Calculated properties

Formula, Symmetry, Method, Result
La3CoSi3, C2/m, r²SCAN, "relative change in magnetic moment per unit volumetric strain, (dM/M)/(dV/V) 1.31; modulus of hydrostatic compression 61.5 GPa"
Ba3SbBO3, P6_3/mmc, r2SCAN+rVV10 shifted to the HSE06 gap, calculated energy difference ΔE (absorption onset minus band gap) 0.15 eV; direct absorption edge (α = 10 μm⁻¹) 2.72 eV; 589 nm absorption coefficient due to k-conserving transitions 0.00 per μm; maximum theoretical PV efficiency for a 0.5-micrometer-thick absorber (direct absorption only) 11.9 %
Ra2CaPuO6, C2/m, r2SCAN+U, cell volume per atom 16.7 Å³ per atom
Ba4TiIrO8, Cmmm, r²SCAN, main component Vzz of the EFG tensor at Ti -4.78 ×10²¹ V/m²; quadrupole asymmetry parameter for titanium 0.03; Ti NQCC (absolute value) 28.6 MHz; highest Ti NQR frequency 6.12 MHz